Simulation summary

When Zr2Cd in I4/mmm, tetragonal is calculated with PBE, the ρλ product along [001] is 17.38 10⁻¹⁶ Ω m². When Al3N2As in P3m1, trigonal is calculated with PBE, the ρλ product along [001] is 26.25 10⁻¹⁶ Ω m². We ran PBEsol on IrO2 in P42/mnm, tetragonal and found that its ρλ product along [001] is 15.48 10⁻¹⁶ Ω m². We ran PBE on VZr2CN2 in P3m1, trigonal (fixed HfZr2CN2 cell) and found that its ρλ product along [001] is 23.74 10⁻¹⁶ Ω m². When BaRh2Ge2 in I4/mmm, tetragonal is calculated with PBEsol, the ρλ product along [001] is 20.90 10⁻¹⁶ Ω m². When PdIrGe in P4/nmm, tetragonal (fixed PdNiGe cell) is calculated with PBE, the ρλ product along [001] is 15.71 10⁻¹⁶ Ω m². We ran PBEsol on L10 AuCu in P4/mmm and found that its ρλ product along [001] is 8.643 10⁻¹⁶ Ω m². When ZnCu2P2 in I4/mmm is calculated with PBEsol, the ρλ product along [001] is 16.99 10⁻¹⁶ Ω m².